Calculations on Pt2Rh5Ni5 [C2/m] with DFT-r2SCAN yield a ΔE_f of -0.01 eV atom⁻¹.

With r2SCAN+rVV10, we obtain for Cu3TeS [P2_1/m] a ΔE_f of -0.09 eV atom⁻¹.